Relaxed structures from a DFT study of these cases:
- an O vacancy with added 2 H near the interface of SiO2 on the polar faces of 4H-SiC
- an O vacancy near the interface of SiO2 on the polar faces of 4H-SiC

They can include metastable forms and reference structures, such as a clean host or a free molecule. Learned potentials proposed many of the starting structures, and made any amorphous part.

A periodic cell (C91H10O62Si120, charge +2), relaxed in r2SCAN:
283
Lattice="11.0972 0 0 -0.4268 11.089 0 -0.8096 0.6209 25.9901" pbc="T T T"
C 4.036 4.651 0.487
C 0.881 5.356 0.539
C 4.922 1.662 0.628
C 3.177 7.658 0.583
C 7.954 1.059 0.733
C 1.869 2.418 0.739
C 6.166 6.869 0.708
C 8.275 9.048 0.706
C 2.313 10.593 0.738
C 10.838 0.135 0.754
C 9.984 3.072 0.82
C 7.019 3.91 0.772
C 0.177 8.308 0.8
C 5.301 9.838 0.774
C 9.168 6.061 0.874
Si 2.701 5.878 1.1
Si 3.614 2.91 1.241
Si 6.586 2.192 1.345
Si 0.59 3.635 1.34
Si 5.728 5.147 1.31
Si 4.893 8.104 1.346
Si 1.891 8.853 1.334
Si 7.03 10.335 1.284
Si 1.449 0.691 1.381
Si 7.855 7.341 1.365
Si 9.974 9.522 1.393
Si 4.032 11.068 1.362
Si 9.611 1.367 1.531
Si 8.701 4.332 1.452
Si -0.243 6.614 1.467
C 3.612 2.917 3.15
C 2.731 5.866 3.066
C 1.463 0.692 3.247
C 6.589 2.163 3.225
C 0.611 3.65 3.217
C 5.718 5.124 3.19
C 7.875 7.332 3.236
C 4.874 8.089 3.209
C 1.904 8.826 3.212
C 7.032 10.328 3.191
C 4.03 11.056 3.229
C 9.595 1.403 3.342
C 8.719 4.359 3.294
C -0.225 6.591 3.294
C 9.997 9.54 3.259
Si 5.303 3.398 3.847
Si 2.333 4.151 3.806
Si 4.434 6.356 3.812
Si 1.495 7.093 3.849
Si 6.59 8.585 3.847
Si 6.165 0.443 3.867
Si 3.18 1.196 3.859
Si 0.208 1.924 3.913
Si 8.285 2.64 3.915
Si 10.435 4.862 3.903
Si 7.427 5.61 3.874
Si 9.576 7.824 3.903
Si 3.603 9.327 3.866
Si 0.616 10.047 3.883
Si 8.722 10.763 3.916
C 5.309 3.392 5.738
C 2.338 4.143 5.714
C 4.445 6.355 5.712
C 1.493 7.088 5.737
C 6.587 8.578 5.735
C 6.166 0.429 5.751
C 3.181 1.187 5.752
C 0.2 1.918 5.781
C 8.29 2.64 5.779
C 10.44 4.862 5.768
C 7.435 5.61 5.75
C 9.582 7.821 5.772
C 3.604 9.318 5.751
C 0.62 10.045 5.768
C 8.722 10.767 5.783
Si 1.479 0.685 6.406
Si 9.578 1.409 6.397
Si 6.58 2.148 6.391
Si 3.608 2.908 6.388
Si 0.638 3.645 6.387
Si 8.723 4.373 6.385
Si 5.722 5.123 6.367
Si 2.758 5.858 6.384
Si -0.217 6.592 6.38
Si 7.861 7.34 6.376
Si 4.88 8.078 6.374
Si 1.906 8.812 6.394
Si 10.01 9.545 6.41
Si 7.012 10.29 6.406
Si 4.034 11.039 6.396
C 5.723 5.123 8.243
C -0.212 6.593 8.248
C 7.862 7.344 8.243
C 1.477 0.683 8.289
C 9.579 1.403 8.261
C 6.579 2.138 8.264
C 3.611 2.898 8.281
C 0.645 3.64 8.258
C 8.73 4.369 8.253
C 2.758 5.853 8.276
C 4.885 8.074 8.263
C 1.906 8.808 8.278
C 10.012 9.547 8.286
C 7.014 10.291 8.289
C 4.033 11.032 8.285
Si 6.991 3.87 8.848
Si 9.162 6.125 8.838
Si 7.874 0.929 8.926
Si 4.88 1.663 8.946
Si 1.909 2.412 8.932
Si 10.04 3.118 8.861
Si 4.032 4.62 8.925
Si 1.053 5.357 8.919
Si 6.163 6.842 8.898
Si 3.188 7.576 8.923
Si 0.198 8.312 8.912
Si 8.297 9.057 8.914
Si 5.308 9.794 8.929
Si 2.33 10.534 8.922
Si -0.664 11.277 8.919
C 10.052 3.103 10.719
C 6.985 3.857 10.696
C 9.164 6.127 10.684
C 7.88 0.93 10.832
C 1.908 2.417 10.835
C 4.039 4.617 10.829
C 1.053 5.351 10.826
C 6.167 6.837 10.792
C 3.194 7.575 10.826
C 0.195 8.303 10.799
C 8.298 9.052 10.804
C 5.311 9.791 10.83
C 2.326 10.531 10.807
C -0.667 11.282 10.807
C 4.88 1.658 10.871
Si 8.733 4.362 11.117
Si 1.473 0.682 11.422
Si 5.772 5.1 11.403
Si -0.256 6.569 11.411
Si 7.883 7.307 11.403
Si 1.899 8.806 11.431
Si 10.015 9.55 11.411
Si 7.023 10.285 11.45
Si 9.588 1.433 11.466
Si 6.606 2.17 11.461
Si 3.602 2.908 11.508
Si 0.605 3.629 11.468
Si 2.766 5.851 11.465
Si 4.903 8.067 11.475
Si 4.021 11.004 11.485
C 8.741 4.343 12.841
C 1.479 0.681 13.28
C 5.817 5.083 13.285
C -0.282 6.538 13.313
C 7.904 7.275 13.3
C 1.883 8.799 13.307
C 10.019 9.563 13.281
C 7.026 10.28 13.337
C 9.586 1.457 13.445
C 6.621 2.177 13.397
C 0.568 3.63 13.423
C 2.786 5.862 13.372
C 4.923 8.057 13.419
C 4.02 10.983 13.405
C 3.586 2.923 13.469
Si 7.639 5.443 13.815
Si 8.357 2.882 13.898
Si 10.198 4.797 13.868
Si 4.556 6.301 13.937
Si 1.424 7.076 13.912
Si 9.6 7.818 13.865
Si 0.622 10.046 13.899
Si 8.732 10.782 13.946
Si 6.171 0.422 13.963
Si 3.168 1.15 13.972
Si 0.227 1.877 14.007
Si 5.35 3.413 13.973
Si 2.253 4.196 14.048
Si 6.666 8.529 13.98
Si 3.562 9.218 14.043
C 8.721 4.411 15.165
H 1.267 7.148 15.36
O 9.546 7.95 15.5
O 0.681 10.209 15.55
O 6.056 0.384 15.58
O 2.967 1.032 15.608
O 5.512 3.618 15.611
O 4.787 6.162 15.573
O 6.994 8.567 15.618
O 8.737 10.526 15.584
O 0.431 1.658 15.674
O 2.012 4.471 15.673
O 3.345 8.938 15.668
Si 8.494 9.012 16.145
Si 1.541 0.545 16.226
H 8.701 4.452 16.251
Si 5.194 4.91 16.529
Si 6.235 0.7 17.131
H 10.412 1.681 17.087
Si 2.418 5.128 17.098
O 2.444 6.741 17.124
Si 3.098 8.232 17.118
O 7.458 1.745 17.287
O 3.895 4.569 17.44
O 4.907 1.416 17.741
O 6.289 5.273 17.666
O 8.767 8.955 17.722
O 4.554 8.153 17.814
O 1.227 11.5 17.835
O 6.099 10.376 17.884
O 10.03 1.482 17.957
O 2.112 9.094 18.081
O 1.518 4.558 18.335
Si 8.609 2.095 18.353
O 8.731 3.717 18.517
O 8.962 6.448 18.675
Si 5.597 9.039 18.653
Si 8.411 7.958 18.932
Si 1.503 10.322 18.931
Si 4.598 2.178 19.13
O 6.804 8.047 19.084
O 3.022 2.533 19.254
Si 5.891 5.021 19.252
O 5.499 3.464 19.419
Si 8.698 5.042 19.439
Si 1.906 3.616 19.59
O 8.155 1.384 19.748
O 0.1 10.003 19.679
H 4.85 5.914 19.755
O 4.879 9.53 20.01
O 0.548 2.904 20.137
O 7.247 5.199 20.135
O 2.522 10.665 20.171
O 5.01 1.143 20.295
O 9.114 8.506 20.285
O 9.821 4.82 20.601
Si 4.074 10.751 20.665
Si -0.991 9.661 20.8
O 2.435 4.521 20.89
Si 8.64 1.095 21.246
Si -0.542 3.498 21.159
O 9.24 10.923 21.323
O 9.503 2.419 21.694
O 0.992 6.574 21.685
Si 1.605 5.124 22.108
O -0.195 8.994 22.102
O 7.343 0.9 22.211
O 4.485 10.673 22.238
O 0.349 4.105 22.458
Si 0.332 7.637 22.698
Si 5.611 11.499 23.066
H -0.853 4.213 23.524
O 2.428 5.505 23.525
O -0.677 6.845 23.67
H 2.069 6.797 23.699
O 1.667 7.793 23.758
O 5.246 1.559 23.872
O 4.082 3.711 24.154
O 9.583 4.469 24.245
O 2.613 1.622 24.344
O 9.806 2.025 24.29
O 4.994 6.06 24.271
O 6.814 8.182 24.333
O 4.143 8.399 24.298
O 2.321 10.159 24.264
O 8.722 10.369 24.325
O 6.159 10.593 24.279
O -0.006 11.241 24.316
Si 3.684 5.158 24.639
Si 4.078 2.217 24.74
Si 5.408 7.531 24.849
Si 2.656 8.705 24.797
Si 7.338 9.668 24.848
Si 1.481 11.373 24.899
Si 9.634 11.608 24.89
Si 10.055 5.998 24.988
Si 8.904 3.06 25.139
O 7.516 2.125 25.309
O 8.578 6.507 25.421
H 1.016 3.022 25.631
H 6.277 4.522 25.668
H -0.673 8.888 25.693
H 4.498 10.486 25.672

A periodic cell (C91H10O62Si120, charge +2), relaxed in r2SCAN:
283
Lattice="11.0972 0 0 -0.4268 11.089 0 -0.8096 0.6209 25.9901" pbc="T T T"
C 4.055 4.661 0.518
C 4.922 1.648 0.637
C 3.162 7.652 0.643
C 10.836 0.141 0.748
C 7.944 1.054 0.738
C 1.878 2.408 0.728
C 9.991 3.082 0.733
C 1.024 5.362 0.714
C 9.151 6.069 0.749
C 6.145 6.887 0.698
C 8.26 9.055 0.702
C 2.301 10.585 0.741
C 7.014 3.904 0.773
C 0.17 8.322 0.774
C 5.286 9.836 0.782
Si 3.616 2.923 1.222
Si 2.756 5.887 1.202
Si 6.569 2.195 1.349
Si 0.595 3.638 1.296
Si 5.725 5.154 1.294
Si 7.835 7.35 1.345
Si 4.861 8.111 1.336
Si 1.88 8.849 1.333
Si 7.009 10.344 1.277
Si 1.444 0.692 1.359
Si 8.72 4.334 1.37
Si -0.227 6.599 1.354
Si 9.969 9.531 1.363
Si 4.012 11.065 1.351
Si 9.624 1.399 1.476
C 2.759 5.871 3.142
C 1.458 0.695 3.245
C 6.582 2.168 3.233
C 3.611 2.917 3.154
C 0.61 3.643 3.206
C 8.725 4.375 3.246
C 5.722 5.133 3.195
C -0.24 6.594 3.235
C 7.868 7.339 3.226
C 4.872 8.094 3.221
C 1.891 8.83 3.224
C 9.991 9.546 3.247
C 7.023 10.333 3.193
C 4.022 11.055 3.235
C 9.594 1.416 3.315
Si 3.171 1.202 3.849
Si 5.295 3.411 3.84
Si 2.326 4.152 3.806
Si 7.429 5.615 3.849
Si 4.443 6.366 3.835
Si 1.479 7.095 3.833
Si 6.58 8.595 3.837
Si 6.154 0.449 3.862
Si 0.201 1.933 3.894
Si 8.287 2.656 3.882
Si 10.436 4.872 3.86
Si 9.575 7.827 3.87
Si 3.592 9.329 3.863
Si 0.606 10.055 3.871
Si 8.717 10.779 3.889
C 5.304 3.398 5.741
C 2.333 4.142 5.724
C 10.437 4.869 5.75
C 7.436 5.613 5.742
C 4.449 6.362 5.735
C 1.481 7.092 5.735
C 6.584 8.583 5.736
C 6.16 0.433 5.754
C 3.176 1.19 5.754
C 0.194 1.922 5.778
C 8.288 2.65 5.764
C 9.579 7.825 5.758
C 3.599 9.32 5.758
C 0.614 10.051 5.768
C 8.718 10.775 5.772
Si 1.474 0.688 6.399
Si 9.575 1.415 6.382
Si 6.579 2.153 6.38
Si 3.604 2.908 6.386
Si 0.632 3.647 6.376
Si 8.725 4.377 6.367
Si 5.726 5.126 6.365
Si 2.754 5.86 6.378
Si -0.223 6.594 6.366
Si 7.863 7.343 6.362
Si 4.88 8.084 6.377
Si 1.899 8.814 6.387
Si 10.006 9.548 6.395
Si 7.011 10.295 6.397
Si 4.029 11.041 6.393
C 8.725 4.374 8.247
C 5.72 5.128 8.248
C -0.22 6.598 8.245
C 7.855 7.349 8.239
C 1.47 0.689 8.291
C 9.57 1.409 8.258
C 6.573 2.143 8.263
C 3.605 2.903 8.287
C 0.636 3.646 8.259
C 2.751 5.859 8.279
C 4.879 8.082 8.271
C 1.898 8.813 8.279
C 10.003 9.553 8.281
C 7.007 10.297 8.289
C 4.026 11.038 8.29
Si 6.988 3.871 8.846
Si 9.158 6.128 8.834
Si 7.87 0.931 8.926
Si 1.904 2.415 8.934
Si 10.034 3.121 8.861
Si 4.028 4.622 8.927
Si 1.048 5.361 8.92
Si 6.16 6.846 8.899
Si 3.183 7.58 8.926
Si 0.193 8.314 8.909
Si 8.292 9.06 8.913
Si 5.303 9.799 8.934
Si 2.325 10.537 8.924
Si -0.668 11.28 8.917
Si 4.877 1.665 8.95
C 10.045 3.106 10.725
C 6.976 3.861 10.696
C 9.154 6.133 10.682
C 7.871 0.936 10.835
C 1.899 2.424 10.839
C 4.029 4.623 10.833
C 1.044 5.356 10.829
C 6.158 6.844 10.793
C 3.185 7.581 10.831
C 0.185 8.309 10.798
C 8.287 9.058 10.806
C 5.301 9.798 10.836
C 2.318 10.538 10.811
C -0.676 11.289 10.808
C 4.871 1.664 10.877
Si 8.716 4.375 11.121
Si 1.461 0.692 11.432
Si 5.759 5.109 11.41
Si -0.269 6.577 11.418
Si 7.87 7.316 11.409
Si 1.884 8.815 11.44
Si 10.001 9.559 11.418
Si 9.576 1.44 11.481
Si 6.595 2.179 11.473
Si 3.59 2.917 11.525
Si 0.594 3.638 11.482
Si 2.753 5.86 11.478
Si 4.89 8.076 11.487
Si 7.009 10.295 11.464
Si 4.009 11.014 11.502
C 8.74 4.339 12.845
C 1.471 0.685 13.284
C 5.813 5.085 13.284
C -0.291 6.541 13.315
C 7.896 7.275 13.299
C 1.871 8.804 13.31
C 10.01 9.566 13.282
C 7.015 10.286 13.347
C 6.614 2.183 13.4
C 0.56 3.633 13.427
C 2.778 5.867 13.38
C 4.914 8.062 13.423
C 4.01 10.987 13.418
C 9.579 1.458 13.452
C 3.576 2.927 13.483
Si 7.628 5.447 13.827
Si 8.345 2.888 13.914
Si 10.187 4.804 13.882
Si 1.411 7.084 13.926
Si 9.588 7.825 13.875
Si 0.608 10.055 13.915
Si 6.158 0.435 13.994
Si 3.153 1.154 14
Si 0.22 1.881 14.029
Si 5.34 3.421 13.992
Si 4.548 6.307 13.954
Si 6.654 8.535 13.994
Si 8.72 10.784 13.966
Si 2.238 4.206 14.076
Si 3.546 9.224 14.065
C 8.707 4.42 15.173
H 1.244 7.157 15.371
O 9.533 7.952 15.501
O 6.039 0.434 15.602
O 2.943 1.023 15.626
O 5.513 3.631 15.616
O 4.798 6.166 15.575
O 6.986 8.565 15.62
O 0.657 10.216 15.555
O 8.727 10.52 15.592
O 0.427 1.665 15.681
O 1.975 4.485 15.682
O 3.314 8.943 15.672
Si 8.482 9.009 16.171
Si 1.518 0.541 16.268
H 8.684 4.462 16.259
Si 5.183 4.917 16.554
H 10.402 1.771 17.13
Si 2.389 5.132 17.127
O 2.435 6.747 17.099
Si 3.07 8.242 17.141
Si 6.215 0.733 17.173
O 7.438 1.777 17.32
O 3.87 4.563 17.422
O 6.272 5.28 17.681
O 8.759 8.94 17.733
O 4.875 1.426 17.777
O 4.535 8.172 17.8
O 6.09 10.384 17.867
O 1.19 11.48 17.866
O 10.001 1.497 17.965
O 2.074 9.095 18.087
Si 8.594 2.125 18.4
O 1.494 4.583 18.353
O 8.72 3.745 18.546
O 8.947 6.447 18.709
Si 5.579 9.053 18.651
Si 8.385 7.952 18.959
Si 1.46 10.3 18.983
O 6.773 8.04 19.052
Si 4.55 2.2 19.172
O 2.987 2.594 19.29
Si 5.877 5.027 19.279
O 5.489 3.468 19.42
Si 8.697 5.05 19.508
Si 1.876 3.691 19.67
O 0.069 9.957 19.724
O 8.14 1.398 19.775
H 4.821 5.917 19.751
O 4.857 9.551 19.992
O 0.514 2.982 20.187
O 7.222 5.216 20.161
O 2.5 10.653 20.192
O 4.956 1.156 20.33
O 9.035 8.53 20.306
O 9.777 4.842 20.691
Si 4.052 10.75 20.69
O 2.42 4.633 20.906
Si 10.071 9.631 20.869
Si 8.656 1.12 21.275
Si -0.525 3.559 21.301
O 9.228 10.931 21.336
O 9.52 2.423 21.718
O 1.003 6.656 21.799
O 7.339 0.907 22.214
Si 1.617 5.205 22.199
O -0.321 8.945 22.166
O 4.508 10.64 22.245
O 0.403 4.148 22.516
Si 0.15 7.561 22.833
H 7.586 6.389 22.897
Si 5.599 11.534 23.057
O 10.036 6.642 23.395
O 2.471 5.481 23.558
O 5.196 1.607 23.781
Si 8.613 6.024 23.858
O 8.542 4.39 24.011
O 1.115 7.857 24.114
O 9.705 2.065 24.309
O 4.13 3.733 24.252
O 5.056 6.03 24.31
O 3.901 8.212 24.275
O 6.625 8.321 24.273
O 2.318 10.111 24.315
O 8.682 10.408 24.334
O 6.125 10.723 24.349
O -0.027 11.297 24.314
O 2.616 1.602 24.356
Si 3.664 5.2 24.615
Si 4.071 2.224 24.729
Si 5.287 7.555 24.816
Si 2.405 8.568 24.776
Si 7.28 9.731 24.839
Si 1.474 11.344 24.88
Si 9.605 11.666 24.867
Si 8.707 3.136 25.011
O 7.384 2.13 25.344
O 8.35 6.707 25.314
H 1.017 3.014 25.62
H 0.164 6 25.607
H 6.221 4.501 25.668
H -0.65 8.92 25.667
H 4.45 10.461 25.679

A periodic cell (C91H10O62Si120, charge +1, net moment 1 μB), relaxed in r2SCAN:
283
Lattice="11.0972 0 0 -0.4268 11.089 0 -0.8096 0.6209 25.9901" pbc="T T T"
C 4.011 4.653 0.493
C 4.899 1.656 0.643
C 0.888 5.394 0.6
C 3.154 7.66 0.58
C 1.835 2.424 0.738
C 6.151 6.861 0.732
C 8.249 9.051 0.731
C 2.282 10.603 0.748
C 10.809 0.151 0.768
C 7.899 0.985 0.821
C 9.908 3.064 0.764
C 6.988 3.892 0.789
C 0.149 8.32 0.82
C 5.275 9.828 0.806
C 9.167 6.055 0.869
Si 2.676 5.882 1.118
Si 3.581 2.91 1.237
Si 0.522 3.632 1.297
Si 5.707 5.135 1.317
Si 1.864 8.86 1.333
Si 1.41 0.701 1.385
Si 6.563 2.171 1.375
Si 8.686 4.321 1.435
Si 7.851 7.332 1.368
Si 4.871 8.096 1.356
Si 9.951 9.541 1.397
Si 7 10.313 1.352
Si 4.005 11.065 1.37
Si 9.577 1.386 1.509
Si -0.257 6.622 1.49
C 2.716 5.87 3.085
C 3.586 2.917 3.155
C 0.576 3.649 3.203
C 5.695 5.121 3.203
C 7.856 7.328 3.247
C 4.851 8.084 3.225
C 1.883 8.829 3.219
C 7.002 10.309 3.242
C 4.005 11.055 3.243
C 1.438 0.696 3.257
C 9.571 1.409 3.344
C 6.559 2.162 3.254
C 8.694 4.362 3.295
C -0.248 6.6 3.318
C 9.973 9.546 3.271
Si 2.299 4.15 3.796
Si 4.413 6.352 3.822
Si 6.14 0.44 3.884
Si 3.153 1.198 3.861
Si 0.177 1.929 3.909
Si 8.266 2.642 3.916
Si 5.277 3.398 3.855
Si 10.41 4.862 3.899
Si 7.409 5.606 3.875
Si 1.474 7.096 3.855
Si 9.555 7.829 3.911
Si 6.569 8.575 3.866
Si 3.581 9.326 3.872
Si 0.593 10.051 3.885
Si 8.701 10.772 3.922
C 2.314 4.144 5.716
C 4.426 6.355 5.726
C 1.474 7.091 5.747
C 6.144 0.43 5.769
C 3.16 1.189 5.76
C 0.179 1.921 5.787
C 8.269 2.642 5.788
C 5.286 3.394 5.75
C 10.419 4.864 5.774
C 7.415 5.61 5.76
C 9.56 7.825 5.785
C 6.566 8.572 5.754
C 3.585 9.319 5.762
C 0.601 10.047 5.776
C 8.703 10.77 5.795
Si 1.457 0.688 6.406
Si 9.558 1.412 6.399
Si 6.56 2.151 6.394
Si 3.584 2.91 6.388
Si 0.617 3.646 6.386
Si 8.704 4.373 6.386
Si 5.703 5.124 6.371
Si 2.738 5.857 6.385
Si -0.238 6.593 6.38
Si 7.842 7.339 6.383
Si 4.859 8.077 6.382
Si 1.886 8.815 6.398
Si 9.99 9.548 6.414
Si 6.993 10.29 6.411
Si 4.012 11.041 6.401
C 1.459 0.685 8.295
C 9.561 1.406 8.268
C 6.562 2.141 8.272
C 3.592 2.901 8.287
C 0.626 3.643 8.263
C 8.713 4.371 8.26
C 5.707 5.125 8.252
C 2.74 5.854 8.282
C -0.23 6.595 8.255
C 7.845 7.344 8.254
C 4.867 8.075 8.273
C 1.888 8.81 8.285
C 9.995 9.549 8.294
C 6.997 10.292 8.299
C 4.014 11.034 8.294
Si 9.146 6.126 8.842
Si 7.857 0.931 8.928
Si 4.863 1.666 8.947
Si 1.891 2.415 8.932
Si 10.023 3.12 8.863
Si 6.975 3.872 8.851
Si 4.015 4.622 8.926
Si 1.036 5.359 8.92
Si 6.146 6.844 8.902
Si 3.17 7.578 8.925
Si 0.181 8.314 8.914
Si 8.281 9.059 8.918
Si 5.291 9.796 8.932
Si 2.312 10.536 8.924
Si -0.681 11.28 8.922
C 10.038 3.105 10.724
C 6.972 3.859 10.702
C 9.15 6.129 10.691
C 7.865 0.933 10.838
C 1.894 2.42 10.838
C 4.025 4.621 10.832
C 1.039 5.354 10.83
C 6.153 6.84 10.798
C 3.18 7.579 10.83
C 0.181 8.306 10.805
C 8.285 9.055 10.811
C 5.297 9.794 10.835
C 2.312 10.535 10.812
C -0.681 11.285 10.813
C 4.866 1.661 10.874
Si 8.72 4.364 11.121
Si 1.459 0.686 11.423
Si 5.758 5.103 11.404
Si -0.269 6.571 11.413
Si 7.87 7.309 11.405
Si 1.885 8.809 11.433
Si 10.002 9.553 11.414
Si 9.574 1.435 11.469
Si 6.593 2.173 11.464
Si 3.589 2.912 11.506
Si 0.591 3.632 11.468
Si 2.752 5.855 11.465
Si 4.89 8.07 11.475
Si 7.01 10.287 11.453
Si 4.008 11.008 11.485
C 8.729 4.345 12.845
C 1.468 0.685 13.282
C 5.806 5.087 13.287
C -0.292 6.54 13.316
C 7.893 7.277 13.303
C 1.872 8.804 13.31
C 10.009 9.566 13.287
C 7.016 10.282 13.341
C 6.61 2.18 13.401
C 0.557 3.634 13.424
C 2.776 5.868 13.371
C 4.913 8.062 13.419
C 4.01 10.987 13.405
C 9.575 1.459 13.452
C 3.576 2.928 13.466
Si 7.628 5.445 13.818
Si 8.346 2.885 13.903
Si 10.187 4.8 13.871
Si 4.547 6.306 13.936
Si 1.413 7.08 13.912
Si 9.59 7.82 13.867
Si 0.612 10.052 13.902
Si 6.162 0.425 13.964
Si 3.158 1.156 13.967
Si 0.217 1.882 14.009
Si 5.339 3.417 13.975
Si 2.245 4.2 14.04
Si 6.656 8.531 13.983
Si 3.554 9.225 14.041
Si 8.722 10.782 13.953
C 8.71 4.414 15.17
H 1.256 7.153 15.36
O 9.537 7.948 15.501
O 6.054 0.38 15.581
O 2.963 1.044 15.602
O 5.5 3.626 15.613
O 4.787 6.173 15.571
O 6.985 8.563 15.62
O 0.676 10.219 15.552
O 8.727 10.52 15.591
O 0.426 1.667 15.675
O 2.015 4.48 15.662
O 3.347 8.952 15.668
Si 1.538 0.557 16.223
Si 8.484 9.006 16.152
H 8.691 4.455 16.256
Si 5.193 4.922 16.531
Si 6.24 0.694 17.132
H 10.403 1.676 17.102
Si 2.416 5.145 17.083
O 2.444 6.758 17.111
Si 3.107 8.245 17.117
O 7.457 1.746 17.286
O 3.892 4.591 17.438
O 4.907 1.398 17.739
O 6.293 5.282 17.662
O 8.761 8.934 17.726
O 1.667 0.429 17.828
O 4.565 8.153 17.807
O 6.116 10.368 17.878
O 10.015 1.455 17.963
O 2.123 9.109 18.075
O 1.499 4.569 18.295
Si 8.602 2.083 18.368
O 8.737 3.704 18.526
O 8.963 6.429 18.687
Si 5.604 9.039 18.656
Si 8.418 7.94 18.945
Si 1.5 10.335 18.922
Si 4.595 2.179 19.119
O 6.809 8.049 19.103
O 3.026 2.556 19.216
Si 5.905 5.014 19.251
O 5.514 3.455 19.39
Si 8.715 5.023 19.462
Si 1.906 3.638 19.555
O 0.075 10.023 19.62
O 8.131 1.366 19.751
H 4.864 5.903 19.757
O 4.862 9.541 19.993
O 0.558 2.905 20.085
O 7.255 5.184 20.14
O 2.505 10.668 20.172
O 4.986 1.151 20.294
O 9.145 8.481 20.285
O 9.839 4.794 20.617
Si 4.059 10.756 20.666
O 2.453 4.582 20.813
Si -0.973 9.661 20.779
Si -0.51 3.466 21.157
Si 8.635 1.077 21.25
O 9.221 10.893 21.302
O 9.538 2.377 21.657
O 0.924 6.541 21.72
O -0.098 9.039 22.036
Si 1.636 5.119 22.079
O 7.332 0.884 22.206
O 4.474 10.666 22.23
O 0.464 4.019 22.4
Si 0.389 7.699 22.709
Si 5.603 11.488 23.073
O 2.467 5.488 23.479
H -0.462 4.301 23.61
H 2.214 6.865 23.567
O 1.833 7.839 23.622
O -0.595 7.145 23.829
O 5.216 1.543 23.856
O 4.121 3.718 24.189
O 9.642 2.067 24.282
O 9.992 4.614 24.292
O 4.95 6.109 24.272
O 2.24 10.173 24.276
O 6.133 10.556 24.265
O -0.059 11.362 24.323
O 2.607 1.639 24.355
O 6.83 8.175 24.373
O 4.185 8.495 24.354
O 8.708 10.39 24.352
Si 3.677 5.162 24.646
Si 4.078 2.216 24.755
Si 2.671 8.741 24.802
Si 9.986 0.609 24.896
Si 5.41 7.554 24.878
Si 7.333 9.68 24.87
Si 1.429 11.412 24.909
Si 8.578 3.121 24.997
Si -0.945 6.076 25.005
O 7.419 1.898 25.413
O 8.634 6.512 25.429
H 0.972 3.013 25.631
H 6.258 4.491 25.684
H -0.709 8.896 25.714
H 4.51 10.49 25.705
